When AuCoSnF7 (space group Cmcm) is calculated with r2SCAN, the largest spin moment on one atom is 2.760 μB.
We ran PBE on tetragonal CoTi4Si (space group P4/mcc) and found that its largest spin moment on one atom is 0.000 μB.
We ran r2SCAN on cubic lead nickel tungstate (Pb2NiWO6) (space group Fm-3m) and found that its largest spin moment on one atom is 1.700 μB.
We ran HSE06 on rhombohedral Al2TiLaO6 (space group R32) and found that its largest spin moment on one atom is 0.769 μB.